Simulation summary

## Ta2Nb2In [I4/mmm, tetragonal]
r2SCAN results
Allen-Dynes logarithmic average frequency ωln calculated with the r2SCAN functional: 13.7 meV
intrinsic London penetration depth calculated with r²SCAN: 65 nm
ξ0 (clean limit, r2SCAN): 172 nm
relative spread of the superconducting gap Δk across the Fermi surface in r2SCAN: 70 %
λ⟨ω²⟩ (r2SCAN): 148 meV²

## CdIn [R-3m, rhombohedral]
LDA results
magnetic moment per atom: 0.0 μB per atom

## delafossite LaCuO2 (01-12) surface
r²SCAN+U results
surface energy: 0.6 J m⁻²

## BaSrW2O2N4 [Pc, monoclinic]
r²SCANh results
E_f: -1.5 eV per atom

## Mg4Sn3GeN8 [Pm, monoclinic]
HSE06 results
computed energy gap: 2.4 eV

## tungsten sulfide selenide (WSeS) [P-3m1, trigonal]
r²SCAN+D4 results
E_f: -0.7 eV per atom

## Sc10TaNb9O40 [P2]
r2SCAN results
low-frequency dielectric constant: 25

## zinc polonide (ZnPo) [F-43m, cubic]
r2SCAN results
magnetic moment per atom: 0.0 μB per atom

## MgZn2O3 [Cmc2_1, orthorhombic]
r2SCAN results
lattice thermal conductivity along the a axis at 300 K from the Boltzmann transport equation with r2SCAN: 23.91 W/mK
κL along b at 300 K (r2SCAN, phonon BTE): 25.19 W/mK
κph ∥ c (300 K, BTE, r2SCAN): 29.87 W/mK
mean free path above which phonons carry half of the heat at 300 K (Boltzmann transport, r²SCAN): 132.8 nm
average lattice thermal conductivity κL at 300 K without isotope scattering (Boltzmann transport equation, r2SCAN): 27.98 W/mK
r2SCAN BTE 4ph share of heat-carrying phonon scattering at T = 300 K: 6.5 %

## lithia (Li2O) [Fm-3m, cubic]
r2SCAN results
E_f: -2.0 eV per atom
experimental value: formation enthalpy = -142.4 kcal/mol (fluorite type, 298 K)

## rocksalt lanthanum monophosphide [Fm-3m, cubic]
r2SCAN results
shear modulus: 48 GPa
elastic modulus (E): 118 GPa

## Rb4Te3S3 [P1, triclinic]
r²SCAN+rVV10 results
E_f: -0.9 eV per atom

## DyFeB4 [Pbam]
r2SCAN results
bulk modulus K: 199 GPa

## Ge2Bi2Po3Te2 [P-3m1, trigonal]
r²SCAN+D4 results
mean atomic volume: 33 Å^3/atom

## BaSnSb2 [I-42d, tetragonal]
r²SCAN+rVV10 results
theoretical density: 5.53 g/cm³
signed distance to the hull of all other phases (positive above): 117 meV/atom
E_coh per atom: 3.36 eV per atom
density of states at the Fermi level: 0.06 per eV per atom

## RbNb3O8 [P21/m], (100) surface
r2SCAN results
surface energy: 0.1 J m⁻²

## NaBaH2F [Pnma]
HSE06 results
Raman scattering efficiency of the strongest peak above 50 cm⁻¹ (HSE06): 42.8 10⁻⁹ per cm and steradian
HSE06 Raman efficiency summed over all non-longitudinal modes above 50 cm⁻¹: 235.7 10⁻⁹ per cm and steradian
HSE06 area fraction of the strongest peak in the Raman spectrum: 18 %
HSE06 maximum zone-center phonon frequency without the non-analytical term correction: 911 1/cm

## Cr2GaB [P6_3/mmc, hexagonal]
PBEsol results
shear modulus: 119 GPa
elastic modulus (E): 296 GPa

## K5Cu3O4 [P-1, triclinic]
r²SCAN+U results
bulk modulus K: 30 GPa

## La2FeN2 [I4/mmm, tetragonal]
r2SCAN results
remark: the magnetic order is undecided
magnetic moment per atom: 0.0 μB per atom

## cubic BAs [F-43m], carriers: electrons
a thermal average over PBEsol's bands (fitted to HSE06's, with spin-orbit coupling) results
electron conductivity effective mass (HSE06): 0.293 m_e

## Ag2InBS4 [I-4, tetragonal]
HSE06 results
HSE06 maximum zone-center phonon frequency without the non-analytical term correction: 626 1/cm
band strength A of the most intense infrared absorption with the HSE06 hybrid functional: 1193 km/mol per formula unit
HSE06 total integrated infrared absorption intensity per unit volume: 16.09 km/mol per Å³
HSE06 intensity of the strongest IR band as a share of the total IR intensity: 46 %
HSE06 frequency of the most intense IR mode: 626 1/cm

## Hf3RhO [Cmcm], (130) surface
PBEsol results
surface energy: 1.9 J m⁻²

## PrCu2Al3 [P6/mmm, hexagonal]
PBEsol results
remark: 4f moments left out
magnetic moment per atom: 0.0 μB per atom

## CaHfGe2S6 [R3, rhombohedral]
r2SCAN results
mean atomic volume: 24 Å^3/atom

## Sr2OI2 [Ibam, orthorhombic]
r2SCAN results
conduction-band density of states effective mass: 0.54 m_e
m*_DOS,h: 3.55 m_e
minimum energy separation to the next conduction band for states near the CBM: 1.10 eV
electron effective mass in the lightest direction: 0.43 m_e
largest principal value of the conduction-band effective mass tensor: 0.88 m_e
magnitude of the exchange splitting of the conduction band edge: 0.00 eV

## Ac4IrCSeI [P3m1, trigonal]
r2SCAN results
E_f: -1.1 eV per atom

## metaboric acid (HBO2) [P1, triclinic]
r2SCAN results
bulk modulus K: 72 GPa

## tricobalt phosphide (Co3P) [P4/nmm, tetragonal], (101) surface plane
PBEsol results
surface energy: 2.5 J m⁻²

## FeCo3Si8 [Pm-3m, cubic], spin-orbit: if heavy
linear response in r²SCAN results
λ: 0.67

## Zr2Mo2C3 [C2/m, monoclinic]
r2SCAN results
magnetic moment per atom: 0.0 μB per atom

## BeZr6Cl12 [R-3, rhombohedral]
HSE06 results
ω of the strongest Raman mode in HSE06: 214 1/cm
Raman scattering efficiency of the strongest peak above 50 cm⁻¹ (HSE06): 2340.3 10⁻⁹ per cm and steradian
HSE06 Raman efficiency summed over all non-longitudinal modes above 50 cm⁻¹: 6983.6 10⁻⁹ per cm and steradian
HSE06 area fraction of the strongest peak in the Raman spectrum: 34 %
HSE06 maximum zone-center phonon frequency without the non-analytical term correction: 722 1/cm